Calculated properties

Calculations on the Ca-Cu-Al compound Ca2CuAl3 in R-3m, No. 166 with r2SCAN yield a mean density of states in a window of roughly ±0.2 eV centred on EF of 0.451 states/eV per atom, a Drude plasma energy ħω_p averaged over directions of 4.930 eV, a ħω_p,ab of 5.118 eV, a c-axis Drude plasma frequency of 4.532 eV, a direction-averaged resistivity scaling figure of merit (ρ0λ) of 14.34 10⁻¹⁶ Ω m² and an in-plane ρλ product of 13.60 10⁻¹⁶ Ω m².
Calculations on AlBAs2 in R3m, No. 160 (P = 5 GPa) with LDA yield a volume of 16.8 Å³/atom.
Calculations on calcium gold silver germanide (CaAuAgGe2) in I-4m2, No. 119 with PET-OMat-S (machine-learned potential) (remark: without LO-TO splitting) yield a highest-frequency Γ mode without LO–TO splitting of 242 cm^-1.
Calculations on the Sr-Ca-Au-Zn compound SrCaAuZn in Amm2, No. 38 with PET-OMAD-S (machine-learned potential) yield a volume of 27.1 Å³/atom.